Formula; Functional; Remark; Shortest bond from adsorbate Ta to surface Al [Å]; Shortest bond from adsorbate Ta to surface Ta [Å]; Shortest bond from adsorbate C to surface Al [Å]; Shortest bond from adsorbate I to surface Al [Å]; Ta-C bond length within the adsorbate [Å]; Ta-H bond length within the adsorbate [Å]
Ta(CH3CH(CH2)CH3)I4 adsorbed on Al3Ta(110) terminated by a layer of Al atoms; rev-vdW-DF2; some starts fell apart, so it may be short-lived; 2.80; 2.85; 2.07; 2.65; 2.48; 2.18